Computed values

Formula	Space group	Case	Theory	Remark	Surface energy σ [J/m²]
Sr2Ga2Ge	C2/m	(010) surface, 6.3 Å film	HSE06	doubtful: it includes the strain energy of another functional's geometry	0.74
AuGa	Pnma	(100) surface, 6.1 Å film	r²SCAN	-	0.87
Pb4SSe3	P21/m	(001) surface, 12.1 Å film	PBEsol	-	0.22
Ru2NiAl3	P4/mmm	(101) surface, 8.4 Å film	PBEsol	-	2.76
Fr4RbBr5(010) slab	Immm, orthorhombic	10.9 Å slab	optPBE-vdW	doubtful: it includes the strain energy of another functional's geometry	0.16
PdNiCu(110) slab	I4mm, tetragonal	7.5 Å slab	vdW-DF-cx	doubtful: it includes the strain energy of another functional's geometry	2.35
Pd6Ga8Al	R-3	(10-11) surface, 11.7 Å film	HISS	doubtful: it includes the strain energy of another functional's geometry	1.37
rutile vanadium dioxide(110) slab	P4_2/mnm, tetragonal	6.4 Å slab	HSE06	doubtful: it includes the strain energy of another functional's geometry	-0.02
BeTlBr3(001) slab	C2/m, monoclinic	21.7 Å slab	LDA	doubtful: it includes the strain energy of another functional's geometry	0.09
MnCo4Ni8(100) slab	C2/m, monoclinic	3.9 Å slab	MEAM (force field)	-	2.03
Sr2MnTeO6	I4/m	(100) surface, 5.6 Å film	r²SCAN	not the ground state	0.76
VNiGe(001) slab	P2_1/m, monoclinic	6.7 Å slab	HSE06	doubtful: it includes the strain energy of another functional's geometry	1.84
Ti3Co2Cu3(10-10) slab	P-62m, hexagonal	11.2 Å slab	r2SCAN+rVV10	-	2.97
ditungsten carbide(11-20) slab	P-31m, trigonal	10.4 Å slab	HSE06	doubtful: it includes the strain energy of another functional's geometry	3.59
Au4Cu4In(100) slab	I4/m, tetragonal	8.0 Å slab	PBEsol	-	1.12
BaBePH(11-20) slab	P3m1, trigonal	17.9 Å slab	vdW-DF3-opt1	doubtful: it includes the strain energy of another functional's geometry	0.75
AlNbCN(11-20) slab	P3m1, trigonal	8.1 Å slab	PBEsol	-	1.67
VMo4(0001) slab	R-3m, rhombohedral	17.9 Å slab	HSE06	doubtful: it includes the strain energy of another functional's geometry	3.49
YCuSi	P63/mmc	(11-20) surface, 4.1 Å film	r2SCAN+D3(BJ)-ATM	-	1.76
AuCoS2	R-3m	(10-10) surface, 4.8 Å film	r²SCAN	doubtful	0.96
Sr5SnSe6	C2/m	(010) surface, 13.1 Å film	HSE06	doubtful: it includes the strain energy of another functional's geometry	0.68
HfPd6Zn5(010) slab	Cmmm, orthorhombic	12.0 Å slab	r2SCAN+SOC	doubtful: it includes the strain energy of another functional's geometry	1.52
Y3Ir2NiAl3(10-10) slab	P-62m, hexagonal	6.0 Å slab	HSEsol	doubtful: it includes the strain energy of another functional's geometry	1.71
PdPt2Sb2	R-3m	(11-20) surface, 8.0 Å film	r²SCAN	-	1.17